Within DFT (PBEsol), RuTiCa2O6 (No. 87) (remark: without LO-TO splitting) is found to have a highest-frequency Γ mode without LO–TO splitting of 803 cm⁻¹.
Within DFT (PBEsol), YSc2InN4 (I-4m2) (remark: without LO-TO splitting) is found to have a highest-frequency Γ mode without LO–TO splitting of 509 cm⁻¹.
Within REBO (force field), a two-dimensional structure of MoS2 (in-plane uniaxial ε = +1.6%, ⊥ shortest lattice translation, other dimensions kept constant) (remark: without LO-TO splitting) is found to have a highest-frequency Γ mode without LO–TO splitting of 501 cm⁻¹.
Within rev-vdW-DF2, BaPd2Sb2 (P4/mmm) (remark: without LO-TO splitting) is found to have a highest-frequency Γ mode without LO–TO splitting of 175 cm⁻¹.